Simulation summary

Formula  Space group  System  Theory  Lattice thermal conductivity in its best direction at 300 K by the Boltzmann equation in HSE06 [W/(m K)]  Mean lattice thermal conductivity with one isotope of each element at 300 K by the Boltzmann equation in HSE06 [W/(m K)]  Share of the heat-carrying phonons' scattering that is by four-phonon collisions at 300 K by the Boltzmann equation in HSE06 [%]  Free path beyond which half of the heat is carried at 300 K by the Boltzmann equation in HSE06 [nm]  Lattice thermal conductivity along a at 300 K by the Boltzmann equation in HSE06 [W/(m K)]  Lattice thermal conductivity along b at 300 K by the Boltzmann equation in HSE06 [W/(m K)]
AuNaS  Ccc2  temperature: 300  HSE06  1.10  0.93  13.0  26.4  0.85  1.10